crystal & space group & functional & remark & result \\
\hline
tetragonal LiBaTlSb$_2$ & I-4m2, tetragonal & MACE-MPA-0 (machine-learned potential) & - & elastic tensor component C$_{11}$ 42.63 GPa; elastic tensor component C$_{12}$ 15.27 GPa; elastic tensor component C$_{13}$ 17.62 GPa; elastic tensor component C$_{33}$ 45.02 GPa; elastic tensor component C$_{44}$ -1.01 GPa \\
Ca2SrCl6 & P-62m & DFT-PBEsol & doubtful: the cell is unstable against strain in DFT & elastic tensor component C$_{11}$ 32.00 GPa; elastic tensor component C$_{12}$ 79.44 GPa; elastic tensor component C$_{13}$ 30.99 GPa; elastic tensor component C$_{33}$ 59.52 GPa; elastic tensor component C$_{44}$ 23.24 GPa \\
NiAu2Si & I4/mmm & MACE-MPA-0 (machine-learned potential) & doubtful: the cell is unstable against strain in DFT & elastic tensor component C$_{11}$ 134.8 GPa; elastic tensor component C$_{12}$ 166.5 GPa; elastic tensor component C$_{13}$ 118.8 GPa; elastic tensor component C$_{33}$ 151.0 GPa; elastic tensor component C$_{44}$ 22.79 GPa \\
tetragonal HfTaNb$_2$Ge$_2$ & I4mm, tetragonal & PET-MAD-S 1.6 (machine-learned potential) & - & elastic tensor component C$_{11}$ 181.1 GPa; elastic tensor component C$_{12}$ 185.3 GPa; elastic tensor component C$_{13}$ 90.44 GPa; elastic tensor component C$_{33}$ 342.2 GPa; elastic tensor component C$_{44}$ 59.77 GPa \\
tetragonal KrCl$_2$ & P4$_2$/mnm, tetragonal & rVV10 & - & elastic tensor component C$_{11}$ 8.62 GPa; elastic tensor component C$_{12}$ 9.74 GPa; elastic tensor component C$_{13}$ -1.02 GPa; elastic tensor component C$_{33}$ 12.67 GPa; elastic tensor component C$_{44}$ -0.52 GPa \\
tetragonal VGaCo$_2$ & P4/mmm, tetragonal & SevenNet-l3i5 (machine-learned potential) & - & elastic tensor component C$_{11}$ 312.9 GPa; elastic tensor component C$_{12}$ 131.4 GPa; elastic tensor component C$_{13}$ 184.4 GPa; elastic tensor component C$_{33}$ 245.6 GPa; elastic tensor component C$_{44}$ 73.65 GPa \\
tetragonal KLi$_2$CuO$_2$ & I4/mmm, tetragonal & DFT-PBEsol & - & elastic tensor component C$_{11}$ 72.42 GPa; elastic tensor component C$_{12}$ 50.56 GPa; elastic tensor component C$_{13}$ 40.42 GPa; elastic tensor component C$_{33}$ 65.28 GPa; elastic tensor component C$_{44}$ -0.57 GPa \\
cubic LiMgHgP & F-43m, cubic & PET-OMat-S (machine-learned potential) & - & elastic tensor component C$_{11}$ 100.1 GPa; elastic tensor component C$_{12}$ 24.70 GPa; elastic tensor component C$_{44}$ -0.46 GPa \\
tetragonal SrMgO$_2$ & P4/nmm, tetragonal & SevenNet-l3i5 (machine-learned potential) & doubtful: the cell is unstable against strain in DFT & elastic tensor component C$_{11}$ -598.5 GPa; elastic tensor component C$_{12}$ 857.5 GPa; elastic tensor component C$_{13}$ 35.28 GPa; elastic tensor component C$_{33}$ 170.4 GPa; elastic tensor component C$_{44}$ 41.56 GPa \\
cubic MoNi$_3$ & Pm-3n, cubic & PET-OMat-S (machine-learned potential) & - & elastic tensor component C$_{11}$ 429.2 GPa; elastic tensor component C$_{12}$ 121.6 GPa; elastic tensor component C$_{44}$ -0.46 GPa \\
GaAsO3 & R3m & PET-MAD-S 1.6 (machine-learned potential) & - & elastic tensor component C$_{11}$ 227.9 GPa; elastic tensor component C$_{12}$ 127.8 GPa; elastic tensor component C$_{13}$ 35.94 GPa; elastic tensor component C$_{33}$ 136.8 GPa; elastic tensor component C$_{44}$ 7.54 GPa \\
cubic Cs$_3$PS$_4$ & I-43m, cubic & DFT-PBEsol & doubtful: the cell is unstable against strain in DFT & elastic tensor component C$_{11}$ 35.55 GPa; elastic tensor component C$_{12}$ 4.60 GPa; elastic tensor component C$_{44}$ -5.73 GPa \\